V3MoRu2B (space group Fd-3m) was studied in DFT-PBE, where its enthalpy of formation equals -0.1 eV per atom.
Within DFT-r2SCAN, KLaZr2O6 (space group Pmm2) (remark: doubtful) is found to have an enthalpy of formation of -3.5 eV per atom.
Cd2HgSSe2 (space group I-4m2) was studied in DFT-r2SCAN, where its enthalpy of formation equals -0.6 eV per atom.
Within DFT-PBEsol, K3RbNa4S4 (space group P-43m) is found to have an enthalpy of formation of -1.0 eV per atom.
δ-MoN (space group P63mc) was studied in DFT (LDA) (remark: doubtful: it includes the strain energy of another functional's geometry), where its enthalpy of formation equals -0.9 eV per atom. In experiments on MoN (phase not stated), the formation enthalpy is -17 kcal/mol.
Within SevenNet-l3i5 (machine-learned potential), In8N7P (space group Cm) is found to have an enthalpy of formation of 0.1 eV per atom.
Within MACE-MPA-0 (machine-learned potential), AlTaO4 (space group Pbcn) is found to have an enthalpy of formation of -3.1 eV per atom.
BaGaSnH (space group P3m1) was studied in DFT (LDA), where its enthalpy of formation equals -0.6 eV per atom.